Simulation summary

1. Ru2Al3 in I4/mmm, randomly placed F atoms on Ru sites, 6.0 per 100 lattice sites, or 15% of the Ru sites: LDA on PBEsol geometries (remark: many defects may have changed form on relaxing; not fully relaxed) N(EF) 0.28 states/(eV atom)
2. HfO2 in Pca21, defect pair of hydrogen at an interstitial site and silicon incorporated on the hafnium sublattice, 0 charge state, S = 1/2, symmetry close to C1: r²SCAN on HSE06 geometries (remark: this charge is never the stable one; the electron may be partly the host's own) total hydrogen spin population 0.22 electrons, total hafnium spin population 0.04 electrons, total oxygen spin population 0.36 electrons, total silicon spin population 0.39 electrons
3. amorphous In-Zn mixed oxide with a molar In-to-Zn ratio of 5:1, In atom (bonded to 6 O; 3.76 Å from the defect) at an O vacancy holding one H (charge -1; as H on metal; the missing O was bonded to 4 In; nearest metals In at 2.0 Å, In at 2.2 Å, In at 2.3 Å, In at 2.4 Å and Zn at 3.3 Å): LAK on r²SCAN geometries (remark: such values missed their lab check, which had only other elements; a learned potential made the glass; it may ionize in a larger cell; metals trap two of the electrons, and in HSE06 such forms are almost never as stable as charge +1) ¹¹⁵In NQCC (C_Q) 169 MHz
4. Ge4SeS3 in P-1, chromium at an interstitial site, chemically ordered alloy: DFT-HSE06 (remark: a lower state may be missing; a less sure level; less sure for a partly filled d or f shell; a charge may not be stable; this method missed its lab check) E(3+/2+) - E_VBM 0.18 eV, E_CBM - E(3+/2+) 1.45 eV
5. amorphous In-Ga-Zn oxide (In:Ga:Zn = 3:1:1), O atom (neighbours Zn at 1.89 Å (which has 4 O), In at 2.09 Å (5 O), In at 2.12 Å (5 O); 2.6 Å from the defect) at interstitial H (charge -1; as H on metal; nearest metals In at 1.9 Å, In at 2.0 Å, Zn at 2.7 Å, Ga at 2.9 Å and In at 3.4 Å): HSE06 on r²SCAN geometries (remark: such values missed their lab check; a learned potential made the glass; usually not the lowest form at this charge) ¹⁷O quadrupolar coupling constant C_Q 3.90 MHz, quadrupolar asymmetry parameter ηQ 0.86
6. In-Ga-Zn oxide (amorphous, 1:4:1 metal atomic ratio), O atom (bonded to 1 In and 3 Ga; 3.70 Å from the defect) at interstitial H (charge -1; as H on metal; nearest metals Ga at 1.5 Å, Ga at 2.6 Å, Ga at 2.6 Å, In at 2.9 Å and Zn at 3.2 Å): HSE06 on r²SCAN geometries (remark: such values missed their lab check; a learned potential made the glass; usually not the lowest form at this charge; includes a lasting rearrangement of the glass) ¹⁷O quadrupolar coupling constant C_Q -2.57 MHz
7. alpha-quartz GeO2 in P3121, yttrium incorporated on the germanium sublattice, charge +1, spin 1, about C1 symmetry, nucleus: O with 1 Ge at 1.71 Å and 1 Y at 2.07 Å, 2.78 Å from the atom with the most spin: DD-PBE0 on HSE06 geometries (remark: a lower, rearranged state exists; the ground state is unsure) isotropic hyperfine parameter a for ¹⁷O -8.71 MHz, anisotropic ¹⁷O hyperfine coupling constant b (A∥ = a + 2b) -2.42 MHz, nuclear quadrupole coupling constant of ¹⁷O -5.89 MHz, integrated spin magnetization in the atom's Voronoi volume 0.026 electrons
8. HfSSe/HfS2 stack with the upper layer slid 5/6 of the long diagonal away from AbC CaB stacking, HfSSe uppermost in Se-Hf-S order from the bottom, stacking written bottom to top (capitals = anions), both layers on one strained lattice, AbC AbC at 1/3: r²SCAN+rVV10 (remark: not checked against measurements) relative energy with respect to AbC AbC stacking 51.32 meV per unit cell, interlayer separation measured between the facing planes of atoms 3.454 Å, electrostatic potential difference (vacuum above minus vacuum below) 48.1 mV
9. gaseous RuH(PF3)3, name: hydridotris(trifluorophosphine)ruthenium: G0W0@ωB97X-D3(BJ)//ωB97X-D3(BJ) (remark: not checked against measurements) binding energy of occupied level 7, counted from the highest, with levels of like energy grouped 11.1 eV, binding energy of occupied level 8, counted from the highest, with levels of like energy grouped 13.5 eV, binding energy of occupied level 9, counted from the highest, with levels of like energy grouped 13.8 eV, binding energy of occupied level 10, counted from the highest, with levels of like energy grouped 13.9 eV, binding energy of occupied level 11, counted from the highest, with levels of like energy grouped 14.2 eV, binding energy of occupied level 12, counted from the highest, with levels of like energy grouped 16.0 eV
10. the gas-phase protolysis MoCp2Cl2 + N2H4 → Mo(NH2NH)CpCl2 + CpH: transition-state theory with Eckart tunneling on PBE0-D3(BJ)//ωB97X-D3(BJ) (remark: the same calculation in ωB97M-V missed its lab check on rates; needs a change of spin, so may be far slower; a far lower saddle may exist) log10 of the HPL rate coefficient (cm³ molecule⁻¹ s⁻¹) on the triplet PES at 100 °C -25.6, log10 of the HPL rate coefficient (cm³ molecule⁻¹ s⁻¹) on the triplet PES at 200 °C -23.2, log10 of the HPL rate coefficient (cm³ molecule⁻¹ s⁻¹) on the triplet PES at 300 °C -21.7, log10 of the HPL rate coefficient (cm³ molecule⁻¹ s⁻¹) on the triplet PES at 400 °C -20.5
11. (OH + H)/Si(100)-(2×1) (one pair per dimer, all OH on one side of the row), S atom (in F2S, which has no bond to the surface; bonded to 2 F; accepting an H bond from O) of reacted SF4 (split into F2S (with no bond to the surface) and 2 × F (on Si)), adsorbate coverage of 0.85 per nm²: r²SCAN ΔSCF on r²SCAN+rVV10 geometries (remark: not checked against measurements; the surface is metastable, as it has a lower form; other products may be lower; less sure, as electrons probably drifted into a level that the hole pulls down; a charge-transfer final state, so the main line may lie higher) XPS chemical shift of S 2p3/2 vs. S bonded to 4 F in SF4(g) -7.00 eV, final-state contribution to the S 2p3/2 core-level shift relative to S bonded to 4 F in gas-phase SF4 -3.31 eV
12. In-Ga-Zn oxide (amorphous, 2:1:3 metal atomic ratio), Zn atom (bonded to 4 O; to 5 O without the defect; 2.47 Å from the defect) at an O vacancy holding two H (charge 0; as two H on metals; the missing O was bonded to 3 In and 1 Zn; nearest metals In at 2.0 Å, In at 2.1 Å, Zn at 2.5 Å, In at 2.6 Å and Zn at 3.2 Å): DFT-r2SCAN (remark: not checked against measurements; a learned potential made the glass; with the core hole its sign may differ) Zn 1s XPS binding energy shift (initial-state approximation) referenced to the mean of all Zn sites in the defect-free film 0.15 eV, initial-state ΔBE(Zn 1s) vs. the same atom without the defect 0.23 eV
13. bare Ti(0001), surface Ti atom (bonded to 9 Ti, and to 2 Cl of the adsorbate; 0.1 Å above the adsorbate-free surface's top heavy atom; one of 2 alike) beside the adsorbed product of the step MoCl5 → MoCl4* + Cl*, coverage 0.84 per nm²: r²SCAN on r²SCAN+rVV10 geometries (remark: the product may have lower forms) net Bader charge of the titanium atom in the ground state 0.51 e, Bader charge of Ti with the core hole (hole charge included) -0.14 e
14. α-Al2O3 in R-3c, Cl on O's site next to Ge on Al's site, charge -1, spin 1/2, about C1 symmetry, nucleus: Al with 6 O at 1.87 to 2.06 Å, 2.82 Å from the atom with the most spin: r²SCAN on HSE06 geometries e²qQ/h of ²⁷Al 2.80 MHz, integrated spin magnetization in the atom's Voronoi volume 0.064 electrons
15. bilayer of GaSe-type GaInS2 (S-Ga-In-S from the bottom) in AbbA AccA stacking, stacking listed bottom to top, anions in uppercase: optB86b-vdW (remark: not checked against measurements) ΔE relative to AbbA BaaB stacking 72.33 meV per unit cell, interlayer separation measured between the facing planes of atoms 3.679 Å, electrostatic potential difference (vacuum above minus vacuum below) -642.1 mV
16. tetragonal PbTiO3, phosphorus incorporated on the oxygen sublattice, Wyckoff position 2c, coordinated by 2 Ti at an average distance of 1.97 Å: DFT-HSE06 (remark: an unsure finite-size correction; the host's gap is unsure; not checked against measurements) E(7+/5+) - E_VBM 1.59 eV, E_CBM - E(7+/5+) 1.53 eV